Calculated properties

According to r2SCAN+U, monoclinic Ni7Ga2O10 (Cm, monoclinic) has a density of 6.50 g/cm³ and an energy above competing phases of 38 meV/atom.
When Ba2TiO4 (P21/c) is measured, the density is 5.3 g/cm³ (pycnometric). At the r2SCAN+rVV10 level, tetragonal Ba2TiO4 (I4/mmm, tetragonal) shows a density of 6.06 g/cm³, an energy above competing phases of -10 meV/atom and a cohesive energy of 6.31 eV/atom.
According to DFT (r2SCAN), monoclinic Sr6O5S (C2/m, monoclinic) has a density of 4.68 g/cm³, an energy above competing phases of 88 meV/atom and a cohesive energy of 5.13 eV/atom.
At the DFT-PBEsol level, cubic Ce4Tc7Ge6 (Im-3m, cubic) shows a bulk modulus of 158 GPa.
At the r2SCAN+U+rVV10 level, Co2TaSbO6 (P21) shows a volume of 11.4 Å³/atom.
According to DFT (r2SCAN), a (112) slab of scheelite-type RbReO4 has a surface energy of 0.19 J/m2.
At the r2SCAN+U level, monoclinic Li2PbW2TeO12 (P2/c, monoclinic) shows a shear modulus of 53 GPa and a Young's modulus of 136 GPa.
According to the study of a defect (r2SCAN, against HSE06's band edges), interstitial H in BaSr2BiIBr2 (P4/mmm) has a defect's formation energy in mid-gap, under the growth that favours it of 0.99 eV.
At the vdW-DF3-opt2 level, a (0001) slab of rhombohedral Pb3Ta2SeS3 (R3m, rhombohedral) shows a surface energy of 0.43 J/m2.
At the r2SCAN+U level, triclinic Sr7FeTa4V4O24 (P1, triclinic) shows a net magnetic moment of 0.00 μB/atom.
According to DFT (r2SCAN), SrGa2(SeO3)4 (P-1) has a bulk modulus of 61 GPa.
According to r2SCAN+rVV10, cubic LiPtPb (F-43m, cubic) has a density of 10.90 g/cm³, an energy above competing phases of 77 meV/atom, a cohesive energy of 3.96 eV/atom and a states at Fermi level of 0.45 per eV per atom.